Computed values

compound  symmetry  theory  result
Ni3AsSe  Pmc21, no. 26  r²SCAN  formation energy -0.24 eV per atom
Pb3Zr5Sb  P63/mcm, no. 193  r²SCAN  states at the Fermi level 0.41 per eV per atom
Gd4N2S3  C2/m, no. 12  r²SCAN  distance to the next valence band of its spin 0.64 eV
TaFeRu2  P4/mmm  r²SCAN  field gradient Vzz (Ta) 5.20 ×10²¹ V/m²; field gradient's asymmetry (Ta) 0.00; quadrupole coupling size (Ta) 399 MHz; highest NQR line (Ta) 85.5 MHz; field gradient Vzz (Fe) -0.91 ×10²¹ V/m²; field gradient's asymmetry (Fe) 0.00
γ-FeLiO2  I41/amd, no. 141  r²SCAN+U  mean Bader basin volume (Li) 2.9 Å³; mean Bader basin volume (Fe) 7.4 Å³; mean Bader basin volume (O) 12.8 Å³
Hf2GaN  P63/mmc  r²SCAN  states at the Fermi level per eV per atom of its element (Hf 5d) 0.43; states at the Fermi level per eV per atom of its element (Ga 4s) 0.010; states at the Fermi level per eV per atom of its element (Ga 4p) 0.17; states at the Fermi level per eV per atom of its element (N 2p) 0.052
BiCeLiS4  Imma, no. 74  r²SCAN+rVV10  distance to the next valence band 0.01 eV
CrBiRbCl6  C2, no. 5  r²SCAN+U+rVV10  site moments (Cr) 3.45 μB
BaSrCa2Cu  P4/mmm  r²SCAN  width of hyperbolic range 0.00 eV; mean interband ε2 from 800 to 2500 nm 26
HoMo3B7  Pnma  r²SCAN  electrons per atom (filled shells, Ho 5d) 2.1; band centre from the Fermi level (filled shells, Ho 5d) -3.75 eV; electrons per atom (filled shells, Mo 4d) 5.1; band centre from the Fermi level (filled shells, Mo 4d) -3.83 eV; electrons per atom (filled shells, B 2p) 2.4; band centre from the Fermi level (filled shells, B 2p) -5.51 eV
Tl4O3  P21/m, no. 11  r²SCAN+rVV10  elastic constant (C46) 0.8 GPa
Sc2Fe3Ru  P63/mmc  r²SCAN  permittivity at 633 nm (ε1) -3.0; permittivity at 633 nm (ε2) 21
KBrF4  I4/mcm, no. 140  r²SCAN  mean Bader charge (K) 0.92 e; mean Bader charge (Br) 1.53 e; mean Bader charge (F) -0.61 e
Cm2O2S  P-3m1, no. 164  r²SCAN  electrons per atom (filled shells, S 3p) 4.7; band centre from the valence band top (filled shells, S 3p) -1.74 eV
Al5Ag5Sr2  Amm2, no. 38  r²SCAN  plasma frequency 3.14 eV; rms Fermi velocity 5.33 ×10⁵ m/s; resistivity times mean free path 28.5 ×10⁻¹⁶ Ω m²; lowest plasma frequency 2.99 eV; highest plasma frequency 3.23 eV; resistivity times mean free path along best axis 27.7 ×10⁻¹⁶ Ω m²
Cu2Ni3Se8  C2/m  r²SCAN  states at the Fermi level per eV per atom of its element (Cu 3d) 0.23; states at the Fermi level per eV per atom of its element (Ni 3d) 0.45; states at the Fermi level per eV per atom of its element (Se 4p) 0.39